Calculations on thermal (non-plasma) ALD of nickel on Ni(111): Ni(Me-amd)2 followed by Al(CH3)3 (doses: 10 Pa for 2 s then 100 Pa for 10 s, with 5 s purges, Me-amd: N,N'-dimethylacetamidinate) with a mean-field microkinetic model on r2SCAN+rVV10//rev-vdW-DF2 (worse than guessing on published processes) (remark: this model missed its lab check; the model has no sink for the precursor's carbon, so any that stays limits growth; no growth of Ni, with solid C favoured; that may be false, as this functional puts deposition too far uphill) yield a net Ni growth per cycle (100 °C) of 0.00 atoms/nm² and a net Ni growth per cycle (200 °C) of 0.00 atoms/nm².
Calculations on a pair made of interstitial chromium and substitutional tin (Cr_{i}–Sn_{Si}) in diamond cubic silicon in Fd-3m (charge +1, spin 5/2, about C2v symmetry) with PBEsol on HSE06 geometries yield a net spin on all the Cr atoms of 3.33 electrons, a net spin on all the Si atoms of 1.61 electrons and a net spin on all the Sn atoms of 0.07 electrons.
Calculations on H-rich nitride or polysilazane cluster SiH(NH2)2-H: Si-H bond cleavage by aqueous HF2⁻ (3 further explicit waters, etchant at 1 mol/L, a second alternative to the lowest path found, associative path) with DLPNO-CCSD(T)/CBS//B3LYP-D4 plus ωB97M-V/SMD solvation (remark: this method missed its lab check) yield a Gibbs energy barrier at 25 °C (largest rise from the reactants or any minimum reached first) of 110.8 kJ/mol.
With rev-vdW-DF2, we obtain for the decomposition of H2O2* into OOH* and H* over Rh(111) with MeCp preadsorbed at 1.9 × 10¹⁴ cm⁻² (1.57 nm² cell) a O-H distance in the transition state (breaking bond) of 1.48 Å, a magnitude of the transition state's imaginary frequency (rigid slab) of 584 cm-1, a net Bader charge on the adsorbate in the transition state of -0.37 e and a zero-point correction to the forward barrier of -0.19 eV.
Calculations on wurtzite-type ZnO containing Ga at 12.5% of cation sites and charge-balancing cation vacancies at 6.25% of cation sites (stress-free, one quasi-random Zn39Ga6O48 cell) with HSE (remark: not checked against measurements) yield a lattice constant a of 3.253 Å and a lattice constant c of 5.193 Å.
With LAK with a full core hole on r2SCAN geometries, we obtain for an O atom (neighbours Zn at 1.87 Å (which has 4 O), In at 2.04 Å (5 O), In at 2.12 Å (5 O)) in amorphous mixed oxide of indium, gallium and zinc in the atomic proportions 4:2:3 (defect-free, quenched sample 6, 1 eV broadening, energy scale calibrated to ZnO's measured peak) (remark: not checked against measurements; a learned potential made the glass) a peak cross-section of the O K-edge absorption (1st of 4 peaks) of 0.73 Mb, a peak cross-section of the O K-edge absorption (2nd of 4 peaks) of 0.79 Mb, a peak cross-section of the O K-edge absorption (3rd of 4 peaks) of 0.79 Mb and a peak cross-section of the O K-edge absorption (4th of 4 peaks) of 0.49 Mb.
With r2SCAN-D4/SMD//B3LYP-D4, we obtain for the cleavage of the Si–Ge bond by aqueous HF2⁻ in the SiH2(GeH3)-GeH3 cluster model of SiGe (4 further explicit waters, etchant at 1 mol/L, associative path) (remark: this method missed its lab check; in ωB97M-V/SMD it lies below a neighboring minimum, so is no barrier from that side) a Gibbs energy of the fourth transition state relative to the separated reactants (H transfer, 25 °C) of 56.3 kJ/mol.
Calculations on a single In adatom at a close-packed step of Ag(100) with transition-state theory on PBEsol with r2SCAN+rVV10's prefactor (remark: the same calculation in r2SCAN+rVV10 missed its lab check on barriers; the prefactor is assumed, and may be tenfold off) yield a rate per path of descending the step by exchange (25 °C) of 180000 s⁻¹, a rate per path of descending the step by exchange (100 °C) of 4.9e+06 s⁻¹, a rate per path of descending the step by exchange (250 °C) of 2.1e+08 s⁻¹ and a rate per path of descending the step by exchange (400 °C) of 1.7e+09 s⁻¹.
Calculations on the aqueous-phase reaction between SiHF(SiH3)2 and HOCl forming HCl and SiF(OH)(SiH3)2 (undissociated molecules at 1 mol/L in pure water, no explicit solvent) with ωB97M-V/C-PCM//B3LYP-D4 (remark: checked against only a few measurements) yield a Gibbs energy of reaction at 25 °C of -348.2 kJ/mol.
Calculations on an In atom (bonded to 6 O; 3.74 Å from the defect) at an O vacancy with one H 6.8 Å away (charge +1; as H on metal; the missing O was bonded to 2 In, 1 Ga and 1 Zn; the metals nearest to the vacant site are Zn at 1.9 Å, In at 1.9 Å, Ga at 2.3 Å, In at 2.5 Å and In at 3.4 Å) in amorphous mixed oxide of indium, gallium and zinc in the atomic proportions 3:2:1 with r²SCAN (remark: such values missed their lab check, which had only other elements; a learned potential made the glass; includes a lasting rearrangement of the glass) yield a quadrupole coupling C_Q of ¹¹⁵In of 209 MHz and a field-gradient asymmetry η of 0.79.
With G0W0@ωB97X-D3(BJ)//ωB97X-D3(BJ), we obtain for gaseous BMe2(NEt2) (name: (diethylamino)dimethylborane) a binding energy of occupied level 1 (counted from the highest, with levels of like energy grouped) of 9.1 eV, a binding energy of occupied level 2 (counted from the highest, with levels of like energy grouped) of 10.7 eV, a binding energy of occupied level 3 (counted from the highest, with levels of like energy grouped) of 11.8 eV, a binding energy of occupied level 4 (counted from the highest, with levels of like energy grouped) of 12.4 eV, a binding energy of occupied level 5 (counted from the highest, with levels of like energy grouped) of 12.7 eV and a binding energy of occupied level 6 (counted from the highest, with levels of like energy grouped) of 13.2 eV.
With HSE06 ΔSCF, we obtain for an O atom (bonded to 1 Ga at 1.86 Å, 2 Zn at 1.99 to 2.11 Å and 1 Hf at 2.31 Å; 2.9 Å from the defect's centre; 0.8 Å into the amorphous InGaZn4O7 from the interface) at an O vacancy with 2 N in place of 2 O beside it (charge +2; 0.8 Å into the amorphous InGaZn4O7 from the interface) in a stack of amorphous HfO2 on amorphous InGaZn4O7 (remark: atoms' shifts narrowly missed their lab check; one small model of the interface; includes a wider rearrangement of the stack; atoms move off their sites) a core-level O 1s binding-energy shift (relative to the same atom without the defect) of -0.14 eV.
With optB86b-vdW on r2SCAN geometries, we obtain for aluminum-site rhodium (RhAl) in Al3Ru2 in I4/mmm (the lowest of the inequivalent sites) (remark: not checked against measurements) a solution energy (against bulk Rh and bulk Al) of 1.72 eV.
Calculations on Si dangling bond back-bonded to two Si and one O near the HfSiO4/Si(001) interface (0.6 Å into the Si from interface 2, the lower (001) face of Si against HfSiO4, total charge -1, reaction: Si-H + H in a bond of the channel → bare Si + H2) with r²SCAN (remark: one path at one site in one model; the bonds that change differ from those named; only H's modes are counted, with one too many at the saddle; the same calculation in HSE06 missed its lab check) yield a zero-point correction to the forward barrier (with hydrogen) of -0.080 eV, a zero-point correction to the forward barrier (with deuterium) of -0.057 eV, a zero-point correction to the reverse barrier (with hydrogen) of -0.035 eV, a zero-point correction to the reverse barrier (with deuterium) of -0.024 eV, a zero-point correction to the reaction energy (with hydrogen) of -0.046 eV and a zero-point correction to the reaction energy (with deuterium) of -0.032 eV.
Calculations on the reaction Al(CH3)2Cl* → Al(CH3)2* + Cl* on Al-terminated γ-TiAl(110) precovered with 3.7 CH3CH(CH3)O per nm² (1.37 nm² cell) with RPBE//rev-vdW-DF2 (remark: the layer rearranges into a higher form than its reference, and a lower one may exist; the search may have missed a lower arrangement of the layer; any barrier to entering the layer is left out; no saddle, as the path falls straight to the products) yield an energy of the proposed path's top relative to the gas-phase reactant of 1.53 eV.
With HSE06 on r2SCAN+rVV10 geometries, we obtain for antipolar orthorhombic (Pbca) ZrO2 with C on 3.12% of the anion sites and compensating vacancies on 3.12% of the O sites (stress-free, Zr32C2O60 cell) (remark: not checked against measurements) an energy relative to the polar Pca21 phase of -1.7 meV per formula unit.
With r2SCAN with HSE06 band edges, we obtain for Y on Ga's site in Ga7AlAs8 in F-43m (an ordered alloy, on the 24g site with 4 As neighbours at a mean 2.46 Å, with the pure elements as reservoirs) (remark: not checked against measurements) a formation energy with Fermi level in mid gap of -0.41 eV and a most stable charge with Fermi level in mid gap of 0.00 e.
Calculations on the gas-phase ligand exchange InCl3 + In(CH3)3 → In(CH3)Cl2 + In(CH3)2Cl with ωB97X-D3(BJ) yield a In-Cl distance (reacting bond in the first reactant) of 2.28 Å, a In-Cl Mayer bond order (reacting bond in the first reactant) of 1.06, a Hirshfeld charge on the In in the first reactant of 0.67 e, a In-C distance (reacting bond in the second reactant) of 2.15 Å, a In-C Mayer bond order (reacting bond in the second reactant) of 1.03 and a Hirshfeld charge on the In in the second reactant of 0.60 e.
With CCSD(T) with measured sublimation enthalpies and rev-vdW-DF2's formation energy of the solid, we obtain for the reaction TiCl4(g) + 6 SiH2I2(g) → TiSi2(s) + 4 SiClI3(g) + 6 H2(g) a reaction enthalpy at 298 K of -0.92 eV.
Calculations on one impact of a neutral 25 eV H atom on uncovered TiN(100) substrate (incident along the normal, aimed at a point 0.1 Å from the highest Ti atom, on a line that passes 0.10 Å from Ti 0.2 Å below the top and 0.10 Å from N 2.2 Å below the top, slab at 0 K, at the moment of the greatest force on the projectile) with r2SCAN+rVV10 on r2SCAN geometries (remark: not checked against measurements; the pseudopotentials make the closest collision's repulsion too high; one trajectory, not a mean; leaves out the loss to the electrons, which may be larger) yield a potential energy (relative to the slab at rest and the projectile far away) of 24.34 eV.
Calculations on N on O's site next to Y on Hf's site in HfO2 in Pca21 (charge +2, at a 3-fold site of O, C1 symmetry) with PBEsol at r2SCAN's lattice yield a mean distance from N to 2 O neighbours (for the defect's N) of 1.462 Å.
With DD-RSH-CAM, we obtain for sulfur-site germanium (GeS) in ordered ZnSe0.25S0.75 in P-43m (an ordered alloy) a zero phonon line (hole capture at charge -1) of 2.34 eV, a relaxation energy (hole capture at charge -1) of 0.51 eV, a mean phonon energy (hole capture at charge -1) of 23 meV, a lower bound on the Huang Rhys factor (hole capture at charge -1) of 21.7, a classical barrier to nonradiative capture (hole capture at charge -1) of 1.67 eV and an emission peak if radiative (hole capture at charge -1) of 1.84 eV.
Calculations on zinc-site indium (InZn) in cubic zinc telluride (charge +1, no free-carrier scattering) with r2SCAN + T-matrix and Boltzmann transport (remark: this method missed its lab check on dopants that give free carriers; the defect's scattering is probably a little low; the change in the bonds probably reaches beyond the atoms calculated) yield a threshold defect concentration (lowering the lattice thermal conductivity at 300 K by 10%) of 7.9e+19 cm⁻³.
With HSE, we obtain for a Ga dangling bond with three N back-bonds plus an added F atom near the interface between SiO2 and GaN(1-100) (0.6 Å into the GaN from interface 1) (remark: one site in one model; the site was built around H, so may be tight; a lower structure may be missing; not checked against measurements) a passivation reaction energy (negative if exothermic) exchanging atoms with F2 molecules (Fermi level at mid-gap of GaN) of -3.02 eV and a passivation reaction energy (negative if exothermic) from HF, releasing 1/2 H2 (Fermi level at mid-gap of GaN) of -0.12 eV.